Simulation summary

pristine (100) surface of TiN, reaction Hf(MeCp)2Me2 → C14H19Hf* + H* (by C-H scission, with the H going to the surface's N; Hf(MeCp)2Me2 = dimethylbis(methylcyclopentadienyl)hafnium), 1.78 nm² cell | r2SCAN+rVV10 | H–N bond length of the newly formed bond in the product 1.04 Å